Crystal, Symmetry, Method, Absorptive part ε_2 of the interband dielectric function averaged from 800 to 2500 nm
Tm2RuB6, Pbam, DFT (r2SCAN), 11